delafossite ScCuO₂ (R-3m), +1.5% biaxial strain parallel to (11-20), zero out-of-plane strain by DFT-PBEsol => lowest optical phonon frequency at Γ (imaginary shown as negative) 135.3 cm-1
Sc2Pt3Zn (P-3m1) by PET-OMat-S (machine-learned potential) => lowest optical phonon frequency at Γ (imaginary shown as negative) 40.15 cm-1
BaPbW₂O₈ (I-4m2) by DFT-PBEsol => lowest optical phonon frequency at Γ (imaginary shown as negative) 32.02 cm-1, relative permittivity ε_r (electronic contribution, averaged over directions) 3.604, direction-averaged n(0) 1.898, n_e − n_o 0.164
FeCu₄S₄ (I-42m), at p = 3 GPa by PET-OMat-S (machine-learned potential) => lowest optical phonon frequency at Γ (imaginary shown as negative) 76.46 cm-1
C15 TaV2 (Fd-3m), +1.6% biaxial strain in the (111) plane by DFT-r2SCAN => lowest optical phonon frequency at Γ (imaginary shown as negative) 153.2 cm-1
alpha-Si₃N₄, +2.25% shear, axes [0001] and [11-20] by DFT-r2SCAN => lowest optical phonon frequency at Γ (imaginary shown as negative) 202.7 cm-1, relative permittivity ε_r (electronic contribution, averaged over directions) 4.018, direction-averaged n(0) 2.005 [lab value: unstrained Si3N4 (amorphous): electronic permittivity 3.8; unstrained Si3N4 (α, P31c): refractive index 2.1 (single crystal)]
CaSbNO₂ (Ima2), at the lattice parameters of SrSbNO₂ by DFT-r2SCAN => lowest optical phonon frequency at Γ (imaginary shown as negative) -156.7 cm-1
tetragonal rutile SnO₂, -0.8% uniaxial deformation along [110] by DFT-HSE06 => lowest optical phonon frequency at Γ (imaginary shown as negative) 125.3 cm-1
Co₃N (P6₃22), -2.25% biaxial strain parallel to (11-20), zero out-of-plane strain by DFT-PBEsol => lowest optical phonon frequency at Γ (imaginary shown as negative) 158.9 cm-1
ZrHgSe₂ (R-3m) by PET-OMAD-S (machine-learned potential) => lowest optical phonon frequency at Γ (imaginary shown as negative) 22.31 cm-1
Se2O (C2) by MACE-MPA-0+D3(BJ) (machine-learned potential) => lowest optical phonon frequency at Γ (imaginary shown as negative) 66.29 cm-1
ordered Sn₀.₂Si₀.₃Ge₀.₅ (R3m) by DFT-PBEsol => lowest optical phonon frequency at Γ (imaginary shown as negative) 36.68 cm-1, isotropic average of the lattice thermal conductivity tensor at room temperature 21.97 W/m-K, lattice thermal conductivity perpendicular to the c axis at room temperature 26.31 W/m-K, c-axis component of the lattice thermal conductivity tensor at room temperature 13.27 W/m-K, direction-averaged lattice contribution to the thermal conductivity at room temperature with every element isotopically pure 24.86 W/m-K
ordered Cd₀.₂₅Zn₀.₇₅S₀.₅Se₀.₅ (P3m1) by DFT-r2SCAN => lowest optical phonon frequency at Γ (imaginary shown as negative) 37.48 cm-1, isotropic average of the lattice thermal conductivity tensor at room temperature 8.771 W/m-K, lattice thermal conductivity perpendicular to the c axis at room temperature 9.720 W/m-K, c-axis component of the lattice thermal conductivity tensor at room temperature 6.875 W/m-K, direction-averaged lattice contribution to the thermal conductivity at room temperature with every element isotopically pure 9.083 W/m-K
PbCrF₆ (R-3) by SevenNet-0 (machine-learned potential) (remark: doubtful: it relaxed to a cell whose proportions differ from the given one's by over 8%) => lowest optical phonon frequency at Γ (imaginary shown as negative) 63.23 cm-1
MoSi2-type Ti₂Pd, -4.5% biaxial strain parallel to (100), zero out-of-plane strain by DFT-HSE06 => lowest optical phonon frequency at Γ (imaginary shown as negative) 182.2 cm-1
MoFe₂ScN (P4/mmm), at the lattice parameters of MoFe₂GaN by DFT-r2SCAN => lowest optical phonon frequency at Γ (imaginary shown as negative) 166.6 cm-1
Mo₂In₃Sb (Fmm2) by DFT-r2SCAN => lowest optical phonon frequency at Γ (imaginary shown as negative) 86.06 cm-1
TiPdGe (P-62m) by PET-OMat-S (machine-learned potential) => lowest optical phonon frequency at Γ (imaginary shown as negative) 71.16 cm-1
CaPd₃B (P4mm) by DFT-PBEsol => lowest optical phonon frequency at Γ (imaginary shown as negative) 114.5 cm-1
LaHgSbO (P4/nmm) by MACE-MPA-0 (machine-learned potential) => lowest optical phonon frequency at Γ (imaginary shown as negative) 38.40 cm-1
AlB2-type TiB₂ (P6/mmm), -2.25% uniaxial deformation along [11-20], cell otherwise fixed by DFT-HSE06 => lowest optical phonon frequency at Γ (imaginary shown as negative) 540.4 cm-1
Cd₃SnSe₄ (I-42m), +1% uniaxial deformation along [100] by DFT-PBEsol => lowest optical phonon frequency at Γ (imaginary shown as negative) 32.32 cm-1
Li3NbO4 (I4/mmm), -0.75% biaxial strain in the (110) plane by DFT-r2SCAN => lowest optical phonon frequency at Γ (imaginary shown as negative) -130.1 cm-1, relative permittivity ε_r (electronic contribution, averaged over directions) 4.526, direction-averaged n(0) 2.127
InSb-IV (Cmcm) by PET-OMat-S (machine-learned potential) => lowest optical phonon frequency at Γ (imaginary shown as negative) 12.19 cm-1
La₂Al₂O₂Se₃S (Pmc2₁), at the lattice parameters of La₂Ga₂O₂Se₃S by DFT-PBEsol => lowest optical phonon frequency at Γ (imaginary shown as negative) 62.43 cm-1
ordered WGe₀.₅Si₁.₅ (P4mm) by DFT-HSE06 => lowest optical phonon frequency at Γ (imaginary shown as negative) 136.8 cm-1
Ca₂HfNbSb₄ (P2/m) by DFT-PBEsol => lowest optical phonon frequency at Γ (imaginary shown as negative) 36.88 cm-1
BSe (R-3m), at p = 1.5 GPa by rev-vdW-DF2 => lowest optical phonon frequency at Γ (imaginary shown as negative) 128.2 cm-1
SrCO3 (R3m), +1% uniaxial strain along [1-100] by BEEF-vdW => lowest optical phonon frequency at Γ (imaginary shown as negative) 60.78 cm-1
SrAl2S4 (I422) by DFT-PBEsol => lowest optical phonon frequency at Γ (imaginary shown as negative) 60.91 cm-1, relative permittivity ε_r (electronic contribution, averaged over directions) 4.851, direction-averaged n(0) 2.202, n_e − n_o 0.122
Ti₃C (R-3c) by DFT-PBEsol => lowest optical phonon frequency at Γ (imaginary shown as negative) 66.80 cm-1
TaAl₂ (Cmmm) by DFT-PBEsol => lowest optical phonon frequency at Γ (imaginary shown as negative) 117.8 cm-1